Task: estimate the LDA result for FeB2 (P6/mmm) (on the lattice of MoB2).
Answer: net magnetization 0.9 μB/atom

Task: estimate the MACE-MPA-0 (machine-learned potential) result for Cs2Ag2HfSe2S2 (C2).
Answer: atomic volume 32 Å³ per atom

Task: estimate the HSEsol result for AuAgYMg (I4/mmm).
Answer: atomic volume 20 Å³ per atom

Task: estimate the SCAN+rVV10 result for CdLiP (R-3m).
Answer: harmonic mean of the directional hole effective masses 0.260 m_e

Q: What does MACE-MPA-0 (machine-learned potential) give for Sn11C (P3m1) (remark: without LO-TO splitting)?
A: The top zone-centre optical mode is 420 cm^-1.

Q: What does SevenNet-l3i5 (machine-learned potential) give for Cs3O4F (I4/mmm)?
A: The lowest Γ-point phonon frequency excluding acoustic modes (imaginary reported as negative) is 28.49 cm^-1.

Q: What does LDA give for ordered W0.8Mo0.2C (Amm2)?
A: The heat of formation is -0.2 eV per atom.

Task: estimate the PBEsol result for scheelite-type silver pertechnetate (I4_1/a).
Answer: computed lowest direct bandgap 1.492 eV